Crystal  Space group  Theory  Result  experiment
Si31C33  P-43m  r²SCAN  density ρ 3.23 g/cm³; energy above the convex hull of competing phases 51 meV/atom; cohesive energy per atom 6.43 eV per atom  -
Ca5Ge3  I4/mcm  GGA-PBEsol  density ρ 3.27 g/cm³; energy above the convex hull of competing phases -3 meV/atom; N(EF) 0.44 per eV per atom  density = 3.16 g/cm³ (Cr5B3 type, single crystal, X-ray density)
InAsSe  Pnma  r2SCAN+rVV10  density ρ 5.56 g/cm³; energy above the convex hull of competing phases 41 meV/atom; cohesive energy per atom 3.22 eV per atom  -
CsTa6S8  P-6  GGA-PBEsol  density ρ 9.13 g/cm³; N(EF) 0.21 per eV per atom  -